First-principles data

| formula | space group | functional | energy of formation [eV per atom] | measured |
|---|---|---|---|---|
| Zn2SiO4 | I-42d | r²SCAN+rVV10 | -2.28 | Zn2SiO4 (willemite, R-3): formation enthalpy -1636.5 kJ/mol (298 K) |
| LaMgCu | #189 | DFT (r2SCAN) | -0.16 | - |
| SrLaAlGeN₄ | #82 | hybrid DFT (HSE06) | -0.92 | - |
| CaMgHf2O6 | P42/nmc | DFT (r2SCAN) | -3.52 | - |